DFT results

[r2SCAN, against HSE06's band edges] Ag2Ga2SeS3 [No. 5], Zn replacing Ga: ionization energy of the deepest defect level, measured from the nearer band edge = 0.11 eV, depth of the impurity acceptor level above the top of the valence band = 0.11 eV
[r2SCAN, against HSE06's band edges] monoclinic Lu2O3 [C2/m], interstitial Ga: ionization energy of the deepest defect level, measured from the nearer band edge = 2.47 eV
[r2SCAN, against HSE06's band edges] Mg3BN3 [P63/mmc], interstitial Ga: ionization energy of the deepest defect level, measured from the nearer band edge = 1.03 eV
[r2SCAN+rVV10, against HSE06's band edges] β-arsenic(III) telluride, interstitial O (remark: relaxed again to a volume 9% larger than its try's): ionization energy of the deepest defect level, measured from the nearer band edge = 0.05 eV
[r2SCAN, against HSE06's band edges] epsilon-vanadium oxyphosphate [No. 9], Si replacing P: ionization energy of the deepest defect level, measured from the nearer band edge = 0.84 eV, depth of the impurity acceptor level above the top of the valence band = 0.84 eV
[r2SCAN+rVV10, against HSE06's band edges] AgHg2AlSe4 [No. 121], interstitial Co: ionization energy of the deepest defect level, measured from the nearer band edge = 0.06 eV
[r2SCAN, against HSE06's band edges] Bi3(Se2O5)(SeO3)3F [No. 4], As replacing Se: ionization energy of the deepest defect level, measured from the nearer band edge = 2.05 eV, depth of the impurity acceptor level above the top of the valence band = 2.05 eV
[r2SCAN+rVV10, against HSE06's band edges] Ga2Se5 [No. 12], interstitial H: ionization energy of the deepest defect level, measured from the nearer band edge = 0.73 eV, donor CTL below the CB minimum = 0.73 eV, EA − EV = 1.13 eV, defect formation energy of interstitial hydrogen in the +1 charge state for EF at the top of the valence band = 0.22 eV
[a hydrogen-like model (on r2SCAN+rVV10's band mass)] MgZnSn2As4 [No. 82], Al replacing Sn (remark: a hydrogen-like estimate): ionization energy of the deepest defect level, measured from the nearer band edge = 0.02 eV, aluminum acceptor ionization energy = 0.02 eV
[r2SCAN+rVV10, against HSE06's band edges] PbSnTe2 [No. 123], interstitial N: ionization energy of the deepest defect level, measured from the nearer band edge = 0.13 eV
[a hydrogen-like model (on r2SCAN's band mass)] HgGa4P4Se [No. 160], Zn replacing Ga (remark: a hydrogen-like estimate): ionization energy of the deepest defect level, measured from the nearer band edge = 0.05 eV, EA − EV = 0.05 eV
[a hydrogen-like model (on r2SCAN+rVV10's band mass)] RbNa2Bi [Pmmn], interstitial Zn (remark: a hydrogen-like estimate): ionization energy of the deepest defect level, measured from the nearer band edge = 0.04 eV
[r2SCAN+rVV10, against HSE06's band edges] MgC20N2F28 [No. 2], B replacing C: ionization energy of the deepest defect level, measured from the nearer band edge = 2.25 eV, donor CTL below the CB minimum = 4.98 eV, EA − EV = 2.81 eV, classical carrier capture barrier ΔEb = 2.77 eV, acceptor-related emission peak energy = 2.33 eV
[r2SCAN, against HSE06's band edges] ecandrewsite (zinc metatitanate), interstitial Al: ionization energy of the deepest defect level, measured from the nearer band edge = 0.97 eV
[r2SCAN, against HSE06's band edges] Bi2ZrO5 [Pnma], Ag on Bi's site: ionization energy of the deepest defect level, measured from the nearer band edge = 0.51 eV
[r2SCAN+rVV10, against HSE06's band edges] InAsS3 [No. 36], interstitial H: ionization energy of the deepest defect level, measured from the nearer band edge = 0.55 eV, donor CTL below the CB minimum = 0.55 eV, EA − EV = 0.95 eV, defect formation energy of interstitial hydrogen in the +1 charge state for EF at the top of the valence band = 0.12 eV
[r2SCAN+rVV10, against HSE06's band edges] LiTlSe [No. 129], interstitial H: ionization energy of the deepest defect level, measured from the nearer band edge = 0.27 eV, donor CTL below the CB minimum = 0.27 eV, EA − EV = 0.93 eV, defect formation energy of interstitial hydrogen in the +1 charge state for EF at the top of the valence band = 0.66 eV
[r2SCAN+rVV10, against HSE06's band edges] defect chalcopyrite HgIn2Te4, Zn replacing In: ionization energy of the deepest defect level, measured from the nearer band edge = 0.12 eV, donor CTL below the CB minimum = 1.19 eV, EA − EV = 0.12 eV
[r2SCAN, against HSE06's band edges] Ti3SnO8 [No. 71], Cu replacing Sn: ionization energy of the deepest defect level, measured from the nearer band edge = 1.47 eV
[r2SCAN+rVV10, against HSE06's band edges] Sb4Se3S3 [Pmc21], interstitial Al: ionization energy of the deepest defect level, measured from the nearer band edge = 0.49 eV
[a hydrogen-like model (on r2SCAN+rVV10's band mass)] TlLuTe2 [R-3m], Mg on Lu's site (remark: a hydrogen-like estimate): ionization energy of the deepest defect level, measured from the nearer band edge = 0.01 eV, EA − EV = 0.01 eV
[r2SCAN, against HSE06's band edges] In2AlP3 [I-4m2], Cu on Al's site: ionization energy of the deepest defect level, measured from the nearer band edge = 0.97 eV
[r2SCAN+rVV10, against HSE06's band edges] aluminium monosulfide [No. 160], interstitial H: ionization energy of the deepest defect level, measured from the nearer band edge = 0.63 eV, donor CTL below the CB minimum = 0.63 eV, EA − EV = 1.58 eV, defect formation energy of interstitial hydrogen in the +1 charge state for EF at the top of the valence band = -0.40 eV
[r2SCAN+rVV10, against HSE06's band edges] K2CuNbSe4 [No. 70], Zr replacing Nb: ionization energy of the deepest defect level, measured from the nearer band edge = 0.63 eV, EA − EV = 0.63 eV, classical carrier capture barrier ΔEb = 2.37 eV, acceptor-related emission peak energy = 1.61 eV
[r2SCAN+rVV10, against HSE06's band edges] ordered K0.5Na0.5S [No. 189], P replacing S: ionization energy of the deepest defect level, measured from the nearer band edge = 0.67 eV, donor CTL below the CB minimum = 1.97 eV, depth of the impurity acceptor level above the top of the valence band = 1.58 eV
[r2SCAN, against HSE06's band edges] barium pentatitanate [No. 14], interstitial Co: ionization energy of the deepest defect level, measured from the nearer band edge = 1.87 eV
[r2SCAN+rVV10, against HSE06's band edges] TeSe3O [No. 1], Sb replacing Te: ionization energy of the deepest defect level, measured from the nearer band edge = 0.11 eV, depth of the impurity acceptor level above the top of the valence band = 0.11 eV
[r2SCAN, against HSE06's band edges] Ca7V3N9 [No. 11], Ti replacing vanadium: ionization energy of the deepest defect level, measured from the nearer band edge = 0.29 eV, EA − EV = 0.29 eV, classical carrier capture barrier ΔEb = 0.26 eV, acceptor-related emission peak energy = 0.60 eV
[r2SCAN, against HSE06's band edges] diamond cubic elemental silicon [No. 227], substitutional Al: ionization energy of the deepest defect level, measured from the nearer band edge = 0.14 eV, depth of the impurity acceptor level above the top of the valence band = 0.14 eV
[r2SCAN+rVV10, against HSE06's band edges] SnI4 [P21/c], Te on I's site: ionization energy of the deepest defect level, measured from the nearer band edge = 1.02 eV, donor CTL below the CB minimum = 1.87 eV, depth of the impurity acceptor level above the top of the valence band = 1.63 eV
[r2SCAN+rVV10, against HSE06's band edges] NaNbS2 [No. 194], interstitial H: ionization energy of the deepest defect level, measured from the nearer band edge = 0.23 eV, donor CTL below the CB minimum = 0.23 eV, EA − EV = 1.14 eV, defect formation energy of interstitial hydrogen in the +1 charge state for EF at the top of the valence band = 0.99 eV
[r2SCAN+rVV10, against HSE06's band edges] ordered ZnTe0.8Se0.2 [No. 156], Sb replacing Te (remark: with a trapped carrier that spread in a larger cell): ionization energy of the deepest defect level, measured from the nearer band edge = 0.74 eV, EA − EV = 0.74 eV